First-principles data

formula & symmetry & case & method & remark & mean nearest-neighbour distance [Å] & slab thickness between the outermost nuclei [Å] & shortest nearest-neighbor distance [Å] \\
\hline
Co-Ag-Cu compound CoAgCu & P3m1 & (11-20) facet, film 6.6 angstroms in thickness & PBEsol & not the ground state & 2.442 & 5.717 & 2.224 \\